a shorted capacitor of wurtzite AlN (0001) between Ru(0001) electrodes, 16 cation planes thick, hcp Ru strained to fit the film, abrupt single-domain model, planes counted from the interface that the polarization points away from by r2SCAN+rVV10 (remark: not checked against measurements) -> mean net Bader charge on the cations of cation layer 1 2.39 e, mean net Bader charge on the cations of cation layer 2 2.40 e, mean net Bader charge on the cations of cation layer 3 2.40 e, mean net Bader charge on the cations of cation layer 4 2.40 e, mean net Bader charge on the cations of cation layer 5 2.40 e, mean net Bader charge on the cations of cation layer 6 2.40 e
interstitial H near the interface of orthorhombic HfO2(100) on amorphous SiO2, 6.4 Å into the amorphous SiO2 from interface 1, bonded to 1 O at charge +1, bonded to 1 Si at charge -1 by TASK (remark: one site in one model; shallow levels aren't counted; its depth differs with its charge) -> favored charge state at E_F = E_V of orthorhombic HfO₂ 1 e, thermodynamically stable charge state at E_F = E_CBM of orthorhombic HfO₂ -1 e
polar orthorhombic ZrO₂ (space group 29) with cation-site Ba at 6.25% and compensating O vacancies on 3.12% of the O sublattice, film orientation (111), -2% biaxial strain, single quasi-random Zr₃₀Ba₂O₆₂ supercell, lowest unconstrained path located for switching 32 formula units by HSE06 on r2SCAN+rVV10 geometries -> calculated E_g (at the transition state) 5.1 eV
a-SiOC (9 at.% C, H-free, Si₄₂C₁₀O₆₄ supercell), reaction Si-C + H2S → Si-SH + H-C of one molecule with one Si-C bond, one representative site: d(Si–C) = 1.89 Å, attacked Si neighbors 2 O + 2 C, leaving C neighbors 4 Si, ∠Si–C–Si = 82°, 112°, 120° from this bond by rev-vdW-DF2 on r2SCAN+rVV10 geometries (remark: barely checked against measurements; the glass is a bond-switching model; probably about 0.2 eV too low, to judge by coupled cluster on molecules) -> TS energy (relative to the isolated molecule and bare glass) 3.23 eV, energy barrier relative to the most stable pre-reaction complex at the bond 3.65 eV
rutile TiO₂, Ga-on-Ti substitution neighboring a Ga-on-Ti substitution, charge -2, atom: Ga with 6 O at 1.95 to 1.99 Å, part of the defect by r2SCAN ΔSCF (remark: such values missed their lab check, which had only other elements) -> ΔE_B(Ga 2p) relative to Ga_Ti (q = -1) -0.05 eV, initial-state component of the Ga 2p XPS chemical shift, referenced to gallium substituting for titanium in the -1 charge state -0.05 eV, final-state contribution to the Ga 2p core-level shift relative to Ga on the Ti site in charge state -1 0.00 eV
InAl₃As₄ in P4̄3m, H-on-As substitution, ordered alloy by r2SCAN with HSE06 band edges -> most positive stable charge state 2 e, minimum stable charge state -2 e
fluorite CaF₂, Re-on-Ca substitution by DD-RSH-CAM -> ZPL position for hole capture by a center of charge +1 7.32 eV, relaxation energy for hole capture in charge state +1 1.79 eV, mean phonon energy ħω for hole capture at q = +1 58 meV, lower bound to the Huang-Rhys S factor for hole capture at a centre in charge state +1 30.7, classical barrier ΔE_b for non-radiative hole capture in the +1 charge state 4.26 eV, PL peak position for radiative hole capture by the +1 charge state 5.53 eV
polar orthorhombic (Pca21) Hf0.25Zr0.75O2 with Ca on 3.12% of the cation sites and compensating vacancies on 1.56% of the O sites, stress-free, one quasi-random Zr24Hf7CaO63 cell, uniform polarization reversal through the tetragonal structure by DFT-LDA (remark: the same calculation in r2SCAN+rVV10 missed its lab check; real films switch at far lower fields) -> intrinsic switching field from the maximum slope of the energy path, forward 8.5 MV/cm, backward-switching intrinsic E_c, from the steepest gradient of the energy–polarization path 6.6 MV/cm
a-SiO₂ with 4.1 F atoms/nm², etch step (*O)3SiF + COF2(g) → (*O)2SiF2 + *OCOF (COF2 breaking the Si-O back bond), Si center, neighbors before reaction F (1.56 Å), O (1.61 Å), O (1.62 Å) and O (1.64 Å), scission of the 1.64 Å bond, 1.45 nm² cell by transition-state theory on rev-vdW-DF2//r2SCAN+rVV10 (remark: r2SCAN+rVV10 missed its lab check on barriers; one patch of a glass that a learned potential made; one site of one small amorphous model; the surface is metastable, as it has a lower form) -> log10 of the reaction rate per free site in s⁻¹ from the gas phase at 1 Torr and 25 °C -23.0, log10 of the reaction rate per free site in s⁻¹ from the gas phase at 1 Torr and 250 °C -12.9, log10 of the reaction rate per free site in s⁻¹ from the gas phase at 1 Torr and 600 °C -7.3, base-10 logarithm of the first-order rate constant in s⁻¹ for reaction of the adsorbed reactant at 25 °C -16.1, base-10 logarithm of the first-order rate constant in s⁻¹ for reaction of the adsorbed reactant at 250 °C -4.4, base-10 logarithm of the first-order rate constant in s⁻¹ for reaction of the adsorbed reactant at 600 °C 1.9
Mg3CdTe4 in P-43m, interstitial C, an ordered alloy, with the pure elements as reservoirs by HSE06 hybrid DFT (remark: a lower state may be missing; not checked against measurements) -> midgap formation energy 5.42 eV, stable charge state q at midgap E_F 0.00 e, formation energy (charge +3, Fermi level at VBM) 4.03 eV, formation energy (charge +2, Fermi level at VBM) 4.26 eV, formation energy (charge +1, Fermi level at VBM) 4.49 eV, formation energy (charge 0, Fermi level at VBM) 5.42 eV
reaction SiH4* → SiH3* + H* on Si-terminated MnP-type RhSi(011) (axes b < a < c) precovered with 4.4 CH2CHCH2 per nm², slab cell with a surface area of 1.58 nm² by RPBE//rev-vdW-DF2 (remark: not checked against measurements) -> reaction energy relative to isolated adsorbed species, without coadsorbate interactions 0.00 eV
interstitial O near the interface of amorphous HfO2 on amorphous InGaZn4O7, 5.1 Å into the amorphous InGaZn4O7 from interface 2, bonded to 2 Ga + 2 Zn at charge 0, bonded to 2 Ga + 2 Zn at charge -2 by HSE06 hybrid DFT (remark: one site in one model; a metastable level; the glass itself may hold the carrier; the defect moves or rebonds away from this site; this method missed its lab check) -> trap energy E_T − E_V for the 0/-1 transition, with respect to the a-InGaZn₄O₇ valence band 2.04 eV, (0/-1) charge transition level below the CBM of amorphous InGaZn₄O₇ 0.43 eV, trap energy E_T − E_V for the 0/-1 transition, with respect to the a-HfO₂ valence band 2.08 eV, (0/-1) charge transition level below the CBM of amorphous HfO₂ 3.48 eV
elementary reaction SiH₃Cl* → SiH₃* + Cl* on the Si-terminated (111) surface of C54-phase TiSi₂ at a preadsorbed I coverage of 5.9 nm⁻², slab cell with a surface area of 1.36 nm² by harmonic transition-state theory on RPBE//rev-vdW-DF2 (remark: the layer has a lower arrangement that the search missed; the surface itself rearranges; the path may rise further; only an estimate, as no saddle converged; the reactant is unbound in this method, so this means little) -> log10 of the forward rate constant in s⁻¹ at 200 °C -0.6, log10 of the forward rate constant in s⁻¹ at 300 °C 1.3, log10 of the forward rate constant in s⁻¹ at 400 °C 2.7
bond cleavage in SiH₃N(CH₃)₂* yielding SiH₂N(CH₃)₂* and H* on the Co/Si-terminated (100) facet of CoSi decorated with Si adatoms at 13.7 nm⁻², slab cell with a surface area of 1.17 nm² by rev-vdW-DF2 (remark: this method missed its lab check on clean surfaces' barriers; it binds differently on the clean surface) -> change in transition-state energy from the clean surface, with both energies relative to the gas 1.79 eV
amorphous GeSe, one H2O molecule, at one cell's bottleneck, centred 2.62 Å from the nearest atom of the undisturbed glass, closest contact H to Se 2.33 Å by transition-state theory on r2SCAN+rVV10 (remark: not checked against measurements; a learned potential made the glass; uncertain by an order of magnitude or more; a real film may be far more permeable) -> base-10 logarithm of the gas permeability of that cell in mol/(m·s·Pa) at 200 °C in the dilute limit -16.1, base-10 logarithm of the gas permeability of that cell in mol/(m·s·Pa) at 400 °C in the dilute limit -15.7
Cr(CO)₅(PH₃)⁻(g, loosely bound complex) → Cr(CO)₄(PH₃)⁻(g) + CO(g) by ωB97M-V//ωB97X-D3(BJ) (remark: not checked against measurements) -> reaction energy for dissociation at 0 K 0.79 eV
zinc-blende AlAs in F4̄3m, Va_Al-mediated Hf_Al diffusion, path: the lowest for long-range travel, charge -2 by r2SCAN meta-GGA (remark: it may have changed its form; not checked against measurements) -> activation energy for migration in the most favorable orientation, (001) biaxial strain of +2% 1.718 eV
initially clean ZrN(100) with 1.2 nm⁻² of N replaced, each by 2 O, removal of one surface atom as ZrO2(g), 0.84 nm² slab cell by RPBE//r2SCAN+rVV10 (remark: not checked against measurements; an upper bound) -> ΔE_removal at the most favorable site found, with any ligands drawn from the surface 6.91 eV
NiSi in Pnma, Br at a vacancy trap on the Si sublattice, 6 Ni and 2 Si around the bromine atom by r2SCAN meta-GGA -> Br Bader charge -0.37 e, V_Bader(Br) 16.9 Å3
hexagonal La₂O₃, Ge-on-La substitution, charge 0, spin 1/2, about C3v symmetry, nucleus: La with 7 O at 2.35 to 2.67 Å, 3.48 Å from the atom with the most spin, mean of 3 alike by HSE06 hybrid DFT (remark: this charge is never the stable one) -> site spin magnetisation (Voronoi-cell integration) 0.005 electrons, atomic d spin population ρ_d (PAW sphere) 0.002 electrons, f-orbital spin population in the atom's PAW sphere 0.001 electrons
amorphous ternary oxide containing indium and gallium in a mole ratio of 1 to 5, O atom (bonded to 3 Ga; 2.87 Å from the defect) at an O vacancy (charge 0; the missing O was bonded to 3 Ga; nearest metals Ga at 1.5 Å, Ga at 1.5 Å, Ga at 3.4 Å, Ga at 3.7 Å and Ga at 3.7 Å) by LAK on r2SCAN geometries (remark: such values missed their lab check; a learned potential made the glass; includes a lasting rearrangement of the glass) -> ¹⁷O QCC (C_Q) 4.56 MHz
amorphous In-Ga-Zn oxide (In:Ga:Zn = 10:1:1), In atom (bonded to 6 O; 3.70 Å from the defect) at interstitial H (charge -1; as a hydroxyl; nearest metals Zn at 2.5 Å, In at 2.6 Å, In at 2.8 Å, In at 2.9 Å and In at 3.3 Å) by r2SCAN meta-GGA (remark: not checked against measurements; a learned potential made the glass; it may ionize in a larger cell; metals trap two of the electrons, and in HSE06 such forms are almost never as stable as charge +1; without the cell's charged background, about 0.2 eV higher per unit of positive charge; with the core hole its sign may differ) -> initial-state indium 1s core-electron binding energy minus its mean value in the film without defects 0.20 eV, change in the atom's initial-state In 1s binding energy on introducing the defect 0.28 eV
NbN in P-6m2, In migration by the vacancy mechanism, on N's site, paired with a vacancy of N, rich limits set by the pure elements or spontaneous vacancies, ignoring other compounds by RPBE on r2SCAN geometries (remark: the same calculation in r2SCAN missed its lab check; diffusion in real samples may be far faster) -> activation energy of diffusion with equilibrium vacancies, Nb-rich 4.15 eV, activation energy of diffusion with equilibrium vacancies, N-rich 6.06 eV
bare wurtzite ZnO(10-10), ordered monolayer of the carboxylic acid C12H24O2 (R-COOH → RCOO* + H*, R = undecyl, H* on a surface anion), 2.98 molecules per nm², 1 per cell by optB88-vdW on rev-vdW-DF2 geometries (remark: this kind of calculation missed its lab check; such changes were mostly too negative) -> Φ_coated − Φ_uncoated (step in E_vac at zero band bending) -0.70 eV
B1 MgO, N-on-O substitution neighboring a F-on-O substitution, charge +1, spin 1/2, about C2 symmetry, nucleus: O with 6 Mg at 2.08 to 2.14 Å, 2.96 Å from the atom with the most spin, mean of 2 alike by HSE06 hybrid DFT -> smallest-magnitude principal value of the ¹⁷O hyperfine tensor 0.93 MHz, oxygen-17 hyperfine interaction tensor eigenvalue with the middle absolute value 0.93 MHz, ¹⁷O A-tensor eigenvalue of largest magnitude -3.96 MHz, core correction A_1c to the ¹⁷O Fermi-contact hyperfine coupling 1.08 MHz
reaction 5 MoH2Cp2(g) + 3 SiH3CH3(g) → Mo5Si3(s) + 53/5 CpH(g) + 36/5 H2(g) by optB88-vdW//rev-vdW-DF2 (remark: this method missed its lab check, putting depositions too far uphill) -> E_elec(products) − E_elec(reactants) 0.70 eV, ΔG_rxn (200 °C, each gas at 1 bar) -6.13 eV, ΔG_rxn (300 °C, each gas at 1 bar) -7.50 eV, ΔG_rxn (400 °C, each gas at 1 bar) -8.85 eV
WBr* → W* + Br* on tetragonal WSi₂(112), Si termination plus 14.5 Si/nm² preadsorbed, slab cell with a surface area of 1.24 nm² by r2SCAN+rVV10//rev-vdW-DF2 (remark: this method puts whole depositions too far uphill; the surface itself rearranges; the layer rearranges into a lower form than its reference; an adsorbed state may be short-lived; the search may have missed a lower arrangement of the layer) -> reaction energy relative to isolated adsorbed species, without coadsorbate interactions -0.18 eV
amorphous CaMgSi2O6, reaction Mg-O + HF → Mg-F + H-O of one molecule with one Mg-O bond, at one 1.92 Å bond picked for a low transition state, with the attacked Mg bonded to 5 O, and the leaving O to 1 Si, 1 Mg and 1 Ca at angles of 119° and 131° to the bond by rev-vdW-DF2 on r2SCAN+rVV10 geometries (remark: the same calculation in r2SCAN+rVV10 missed its lab check on reaction energies; a learned potential made the glass; other bonds change too; the search is unsure in glasses with a metal; the molecule falls apart with no barrier; the attacked bond doesn't fully break) -> E(product) − E(empty glass) − E(free molecule) -1.35 eV
monolayer MoS₂, one impact of a neutral 25 eV Ne atom, normal incidence, aimed 0.1 Å from the highest Mo atom, path passing 1.77 Å from one top S and 1.80 Å from another, slab at 0 K, depth below the host's highest atom (negative above) by r2SCAN molecular dynamics (remark: one trajectory, not a mean) -> projectile depth at 0.8 fs -2.72 Å, projectile depth at 5 fs -2.07 Å, projectile depth at 9.3 fs -1.42 Å, projectile depth at 13.8 fs -0.78 Å, projectile depth at 19.2 fs -0.15 Å, projectile depth at 24.5 fs 0.17 Å
monoclinic ZrO2 in P21/c, S on O's site, charge +3, spin 1/2, on the O site with 3 Zr at a mean 2.09 Å, about C1 symmetry by r2SCAN on HSE06 geometries (remark: this charge is never the stable one) -> spin population summed over all O atoms 0.46 electrons, spin population summed over all S atoms 0.51 electrons, spin population summed over all Zr atoms 0.04 electrons
fluorinated α-Al2O3(0001), with 10.2 F per nm², reaction Al(CH3CN)* + 3 F* → Al vacancy + AlF3(CH3CN)(g) at a top Al atom (originally bonded to 3 F and 3 O), in a rebuilt form of the surface, 1.37 nm² cell by ωB97M-V//r2SCAN+rVV10 (remark: not checked against measurements; the surface has many rebuilt forms, and lower ones may exist) -> desorption energy (E_des) of the etch product 5.26 eV
aqueous Si–Ge oxidation reaction between H₂O₂ and the SiH₂(GeH₃)–GeH₃ molecular cluster model of SiGe, 1 further explicit water, etchant at 1 mol/L, an alternative to the lowest path found, multistep oxidation by DLPNO-CCSD(T)/CBS//B3LYP-D4 plus ωB97M-V/SMD solvation (remark: this method missed its lab check; ωB97M-V's barriers for Ge and SiGe are far above those from measured etch rates) -> Gibbs free energy barrier at 25 °C (largest rise from the reactants or any preceding minimum) 156.4 kJ/mol